Crystal, System, Functional, Remark, Result
β-silicon nitride, "Cᵢ defect, net spin 1 μB at charge +3 and 0 μB at charge +2, in a metastable form at charge +2", DD-r2SCAN, -, ε(3+/2+) − E_v 1.19 eV; E_c − ε(3+/2+) 5.76 eV
"O_i defect in amorphous In-Ga oxide, cation ratio In:Ga = 1:2", "at a site where it rests at charge 0 as a peroxide ion, with O bonded to Ga at 1.93 Å, In at 2.58 Å, and O bonded to In at 2.09 Å, In at 2.22 Å", DFT (r2SCAN), "a learned potential made the glass; not checked against measurements, and a related check on crystals missed; one site in one model", ε(0/2-) − E_v 0.84 eV